DFT results

| crystal | system | functional | remark | infrared intensity (per cell, field normal to the surface) [km/mol] |
|---|---|---|---|---|
| alpha-cristobalite SiO$_2$ (101) surface carrying 4.9 × 10¹⁴ single silanols/cm² | band of the O-H stretch of OH bonded to Hf (one mode per cell) at the reacting site after the step O-HfI3* + H2O → O-HfI2(OH)* + HI (earlier: HfI4 binds at O-H and loses I as HI), 1.6 nm² supercell | PBEsol | not checked against measurements; the product may have lower forms | 14 |